Simulation summary

When the gas-phase dissociation Pd(OH)(dmap)⁻ → Pd(OH)⁻ + dmap (dmap: 1-dimethylamino-2-propoxo) is calculated with ωB97M-V//ωB97X-D3(BJ) (remark: not checked against measurements), the E_diss at 0 K is 3.35 eV.